Computed values

At the HSE06 on r2SCAN geometries level, an O atom (bonded to 4 In; 3.50 Å from the defect) at interstitial H (charge -1; as a hydroxyl; nearest metals In at 2.6 Å, In at 2.7 Å, In at 3.0 Å, In at 3.1 Å and In at 3.2 Å) in In2O3 in the amorphous phase (remark: such values missed their lab check; a learned potential made the glass; it may ionize in a larger cell; metals trap two of the electrons, and in HSE06 such forms are almost never as stable as charge +1; includes a lasting rearrangement of the glass) shows a C_Q(¹⁷O) of 1.33 MHz.